Calculated properties

compound	symmetry	system	theory	remark	result
chalcopyrite AlCuTe2	-	P-for-Cu substitution (P_Cu), sublattice concentration 1/8	DFT (LDA)	-	calculated energy gap between occupied and unoccupied states 0.000 eV
SnSi7C2Ge6	Cm	-	hybrid DFT (HSE06)	-	calculated energy gap between occupied and unoccupied states 0.000 eV
CdAs2	I4122	Ta-for-Cd substitution (Ta_Cd), sublattice concentration 1/8	DD-RSH-CAM	doubtful: the moment doesn't fit the electron count, so bands are partly filled on this k-mesh	calculated energy gap between occupied and unoccupied states 0.000 eV; total spin magnetic moment of the cell 2 Bohr magnetons; maximum spin magnetic moment on a single atom 1.142 Bohr magnetons
Zr6CI12	R-3	-	revPBE0	-	calculated energy gap between occupied and unoccupied states 1.416 eV